Computed values

Compound & Symmetry & Case & Theory & Remark & Result \\
\hline
V3Ag2 & I4/mmm & Fe substituting for V (8-fold site), 1 in 15 & LDA & - & density of states N(E) averaged over approximately EF ± 0.4 eV 1.025 states/eV per atom \\
MnTeMoO6 & - & nitrogen incorporated on the oxygen sublattice (N(O)) (3-fold site) in a sheet, substituted fraction x = 1/24 & HSE06 & not the ground state; doubtful & E_vac − E_CBM 5.51 eV \\
Y-124 (Y-124) & - & cobalt incorporated on the copper sublattice (Co(Cu)) (site 1 of 2), Co doping level: 25% & MS1 & doubtful & net μ_spin per cell 1.755 μ_B; largest on-site spin moment 1.465 μ_B \\
Rh2O3(II)-type aluminum(III) oxide & - & tellurium incorporated on the aluminum sublattice (Te(Al)), substituted fraction x = 1/16 & r2SCAN+D3(BJ) & - & ΔE_sub 10.80 eV \\
Sc4FeGa3(110) slab & P4/mmm & 6.8 Å thick film & r2SCAN+rVV10 & doubtful: it includes the strain energy of another functional's geometry & surface energy per unit area 1.54 J/m^2 \\
CdHgZnS3(100) slab & P21 & 18.1 Å thick film & r2SCAN & - & surface energy per unit area 0.35 J/m^2 \\
ScCoP(010) slab & Pnma & 5.6 Å thick film & HISS & - & density of states N(E) averaged over approximately EF ± 0.2 eV 0.456 states/eV per atom \\
La6Rh4Pd & I-42m & Ni substituting for Pd, 1 in 4 & r2SCAN-L & - & density of states N(E) averaged over approximately EF ± 0.4 eV 0.669 states/eV per atom \\
ZrMoO4(110) slab & I41/amd & 5.3 Å thick film & r2SCAN & - & surface energy per unit area 1.82 J/m^2 \\
ordered Ga0.5Al0.5Se & - & 2D form & WC & doubtful & E_vac − E_CBM 3.53 eV \\
Sc4Ni4GaSi3 & P2/m & - & PBEsol & - & bulk modulus K 145 GPa \\
Sn2ZrF8 & C2/m & sheet, 2 layers & HSE06 & - & calculated direct band gap 5.498 eV \\
Pb3Sn2SeTe4 & Cm & arsenic incorporated on the tellurium sublattice (As(Te)) (site 2 of 4), substituted fraction x = 1/12 & MS2 & - & calculated energy of the lowest unoccupied state relative to the highest occupied state 0.000 eV \\
ordered Hf0.6Zr0.4S0.4Se1.6 & Cm & 2D form, layer number N = 1 & r2SCAN+rVV10 & - & energy of cleavage 0.30 J/m^2 \\
AuAsS4 & P-1 & - & HSE06+D3(BJ) & - & calculated maximum gap around the Fermi energy 1.914 eV; calculated energy of the lowest unoccupied state relative to the highest occupied state 1.914 eV \\
Ag9Cu(110) slab & P4/mmm & 8.1 Å thick film & r2SCAN & - & calculated band gap 0.00 eV \\